Calculated properties

hydroxylated monoclinic ZrO2(-111), with 4.5 bridging OH per nm², surface Zr atom (bonded to 7 O; 1.5 Å below the adsorbate-free surface's top heavy atom) beside reacted benzotriazole (split into C6H4N3 (on Zr) and H (on O)), coverage 0.75 per nm² by HSE06 ΔSCF on r2SCAN+rVV10 geometries (remark: its lab check passed, but had no case like this; its calibration, in a metal, may not carry over; other products may be lower; less sure for a transition metal in a compound) => core-level Zr 3d5/2 binding energy (from the vacuum level of the adsorbate-free surface, calibrated to one measured line) 185.88 eV